- TiZnGa2 (P42/mmc): r2SCAN net moment 0.00 μB/atom
- Fe4BP2 (I4/mcm, #140): r2SCAN (remark: the magnetic order is undecided) net moment 0.00 μB/atom
- Sc7C5 (C2/m): r2SCAN net moment 0.00 μB/atom
- Ca36IrN11Te18 (P321): HSEsol net moment 0.00 μB/atom